Pb7S5SeTe (Imm2), neutral sulfur vacancy (site 3 of 5), 28-atom cell
functional: HSE06
calculated widest gap in the density of states around E_F: 0.663 eV
calculated energy separation between the highest filled and lowest empty states: 0.663 eV

MgCu2O3 (Pmmn), C substituting for O (5-fold site), 8.33% C
functional: r2SCAN+D4
electronic DOS in a window of about ±0.4 eV centered on the Fermi energy: 0.292 states/eV per atom

Hf3SnN2 (P63/mmc), neutral hafnium vacancy (3-fold site), 36-atom cell
functional: r²SCAN
electronic DOS in a window of about ±0.4 eV centered on the Fermi energy: 0.330 states/eV per atom

Ti3AuC (Cmcm), neutral Ti-on-Au antisite, 30-atom cell
functional: SOGGA11
electronic DOS in a window of about ±0.4 eV centered on the Fermi energy: 0.839 states/eV per atom

V2Rh2In (I4/mmm)
functional: GGA-PBEsol
calculated bandgap: 0.00 eV

SrZn (Pnma), (0 0 1) surface plane, 9.3 Å film
functional: optB88-vdW
work function φ: 2.76 eV

CsTlCu2Cl4 (I222), (1 0 0) surface plane, 7.4 Å film
functional: r²SCAN
mean distance to the closest neighbouring atom: 2.417 Å
film thickness (nucleus to nucleus): 6.277 Å
shortest interatomic distance: 2.109 Å

LiNbO3-type MgTiO3, tungsten substituting for magnesium, 1 in 8
functional: r²SCAN
remark: doubtful: the result may have an error that comes from the set-up or the analysis
maximum spin magnetic moment on a single atom: 1.009 Bohr magnetons

NiV2O6 (Amm2), (0 1 0) surface plane, 8.0 Å film
functional: PBEsol+U
remark: doubtful: it includes the strain energy of another functional's geometry
surface energy: 0.60 J/m²

LiBa2AgP2 (P-6m2), (11-20) surface plane, 8.9 Å film
functional: HSE06
conduction band minimum below the vacuum level: 2.07 eV

beta-Nb2C (P-31m), lead substituting for niobium, 1 in 18
functional: MACE-MPA-0 (machine-learned potential)
substitutional energy: 3.35 eV

ordered La7In0.5Al0.5 (P4/mmm), neutral interstitial aluminum, 32-atom cell
functional: GGA-PBEsol
electronic DOS in a window of about ±0.4 eV centered on the Fermi energy: 1.310 states/eV per atom

La3Mo2WN6 (C2/m)
functional: GGA-PBEsol
remark: doubtful: it relaxed to a cell whose proportions differ from the given one's by over 8%
K_0: 198 GPa

SrCrNiP2 (I-4m2), (1 0 0) surface plane, 15.2 Å film
functional: GGA-PBEsol
remark: doubtful
magnetic moment per atom: 0.17 Bohr magnetons per atom

YGaAl6N8 (P-42m), neutral gallium-on-aluminum antisite defect (site 1 of 3), 32-atom cell, from the pure elements
functional: HSE06
remark: doubtful: it includes the strain energy of another functional's geometry
formation energy: 1.81 eV

orthorhombic La2CuO4, lead substituting for lanthanum, 1 in 8
functional: MACE-MPA-0 (machine-learned potential)
substitutional energy: 6.02 eV

Mn7FeAl8 (Fd-3m), far pair
functional: GGA-PBEsol
minimum Fe–Fe separation: 5.039 Å

cubic Ti2C, barium substituting for titanium, 3.12% Ba
functional: GGA-PBEsol
electronic DOS in a window of about ±0.4 eV centered on the Fermi energy: 0.564 states/eV per atom

Ca2Mg5Y (I4/mmm), (1 0 0) surface plane, 10.7 Å film
functional: r2SCAN+D3(BJ)-ATM
work function φ: 3.36 eV

PtNi3Si4 (P21/m)
functional: GGA-PBEsol
electronic DOS in a window of about ±0.4 eV centered on the Fermi energy: 0.281 states/eV per atom

LaZnHfAs3 (P21/m), neutral interstitial zinc, 24-atom cell
functional: OFR2
electronic DOS in a window of about ±0.4 eV centered on the Fermi energy: 0.235 states/eV per atom

LaFAt2 (R3m)
functional: PET-MAD-S 1.6+D3(BJ) (machine-learned potential)
remark: without LO-TO splitting
highest-frequency Γ mode without LO–TO splitting: 241 cm⁻¹

Y6SiSe3S2 (C2/m)
functional: GGA-PBEsol
electronic DOS in a window of about ±0.4 eV centered on the Fermi energy: 0.373 states/eV per atom

Ta2NbMo2S10 (P1), I substituting for S (site 5 of 10), 1 in 20
functional: rVV10
substitutional energy: 0.42 eV

YGa6 (P4/nbm)
functional: r2SCAN+rVV10+SOC
electronic DOS in a window of about ±0.4 eV centered on the Fermi energy: 0.181 states/eV per atom

CrNiMo2B2 (Pnc2)
functional: HSE06
remark: doubtful: it includes the strain energy of another functional's geometry
ΔE_f: -0.03 eV per atom

tetragonal SrHfO3, tellurium substituting for hafnium, 25% Te
functional: DD-r2SCANH
remark: doubtful: the cell's symmetry or starting geometry may have kept it from a lower structure
calculated widest gap in the density of states around E_F: 4.194 eV
calculated energy separation between the highest filled and lowest empty states: 4.194 eV
expt.: undoped SrHfO3 (cubic perovskite, Pm-3m): band gap = 6.1 eV

Ru4PdSi5 (P4/mmm)
functional: PET-OMat-S (machine-learned potential)
K_0: 221 GPa

ordered Mg0.5Hg0.5S (I-42d)
functional: r²SCAN
lattice constant a: 5.773 Å
lattice parameter c: 11.63 Å

NbMo2ReTe8 (Pmm2), arsenic substituting for tellurium (site 4 of 4), 1 in 32
functional: HSE06
calculated widest gap in the density of states around E_F: 0.657 eV
calculated energy separation between the highest filled and lowest empty states: 0.000 eV

Mg2MnAu9 (P4/mmm), neutral magnesium vacancy, 24-atom cell
functional: BEEF-vdW
electronic DOS in a window of about ±0.4 eV centered on the Fermi energy: 0.383 states/eV per atom
spin polarisation near the Fermi level: -21.36 %
net μ_spin per cell: 9.037 Bohr magnetons
maximum spin magnetic moment on a single atom: 4.160 Bohr magnetons

stannite Cu2HgSiTe4, (1 0 0) surface plane, 15.2 Å film
functional: BEEF-vdW
ionization potential (IP): 4.96 eV